First-principles data

Calculations on antisite Ga on the As sublattice next to a Zn atom occupying a Ga lattice site in ZB gallium(III) arsenide (charge 0, spin 1/2, about Cs symmetry, nucleus: Ga with 1 Ga at 2.40 Å and 3 As at 2.44 to 2.49 Å, 2.4 Å from the atom with the most spin) with DD-PBE0 on HSE06 geometries (remark: probably depends on the cell's size; rough, as it's sensitive to the k-mesh; the isotropic part lacks core polarization) yield a ⁶⁹Ga isotropic hyperfine coupling of -56.1 MHz and a ⁶⁹Ga anisotropic hyperfine parameter b (A∥ = a + 2b) of -0.88 MHz.

With DD-PBE0 on HSE06 geometries, we obtain for a Sr atom occupying a Ga lattice site in monoclinic gallia (charge +2, spin 3/2, on the Ga site with 6 O at a mean 2.00 Å, about Cs symmetry, nucleus: Ga with 4 O at 1.81 to 1.88 Å, 1.88 Å from the atom with the most spin, mean of 2 alike) (remark: a lower, rearranged state exists; a state with opposed spins is lower; the ground state is unsure; the isotropic part lacks core polarization) a ⁶⁹Ga isotropic hyperfine coupling of -20.0 MHz and a ⁶⁹Ga anisotropic hyperfine parameter b (A∥ = a + 2b) of 0.49 MHz.

Calculations on an As atom occupying a N lattice site next to a Fe atom occupying a Ga lattice site in wurtzite gallium(III) nitride (P63mc) (charge +2, spin 5/2, about Cs symmetry, nucleus: Ga with 4 N at 1.91 to 1.98 Å, 2.78 Å from the atom with the most spin) with r2SCAN on HSE06 geometries (remark: a state with opposed spins is lower; not HSE06's ground state; not a gapped ground state in this method; the isotropic part lacks core polarization; in a test radical the isotropic part was over 25% off the all-electron value) yield a ⁶⁹Ga isotropic hyperfine coupling of 3.53 MHz and a ⁶⁹Ga anisotropic hyperfine parameter b (A∥ = a + 2b) of 0.64 MHz.

Calculations on a Ga atom occupying an Al lattice site next to a vacancy on the O sublattice in θ-aluminium oxide (C2/m) (charge -1, spin 1/2, on the Al site with 4 O at a mean 1.77 Å and the O site with 3 Al at a mean 1.79 Å, about C1 symmetry, nucleus: Ga with 3 O at 1.91 to 1.99 Å and 1 Al at 2.42 Å, part of the defect, 3.11 Å from the atom with the most spin) with PBEsol on HSE06 geometries (remark: the isotropic part lacks core polarization) yield a ⁶⁹Ga isotropic hyperfine coupling of 1943 MHz and a ⁶⁹Ga anisotropic hyperfine parameter b (A∥ = a + 2b) of 31.4 MHz.